DFT results

| crystal | case | theory | remark | result |
|---|---|---|---|---|
| an isolated pair of neutral Be and N atoms | lowest electronic state found, head-on collision, by centre-of-mass energy | scalar-relativistic Hartree-Fock | not checked against measurements | distance of closest approach (at 1000 eV) 0.1705 Å; distance of closest approach (at 3000 eV) 0.0837 Å |
| an isolated pair of neutral Te and Pt atoms | lowest electronic state found, head-on collision, by centre-of-mass energy | scalar-relativistic ωB97M-V | not checked against measurements | distance of closest approach (at 300 eV) 1.019 Å; distance of closest approach (at 1000 eV) 0.765 Å; distance of closest approach (at 3000 eV) 0.564 Å |
| an isolated pair of neutral Mo and I atoms | lowest electronic state found, head-on collision, by centre-of-mass energy | scalar-relativistic ωB97M-V | not checked against measurements | distance of closest approach (at 1000 eV) 0.710 Å; distance of closest approach (at 3000 eV) 0.509 Å |
| an isolated pair of neutral Zn and Cd atoms | lowest electronic state found, head-on collision, by centre-of-mass energy | scalar-relativistic ωB97M-V | not checked against measurements | distance of closest approach (at 1000 eV) 0.624 Å; distance of closest approach (at 3000 eV) 0.4513 Å |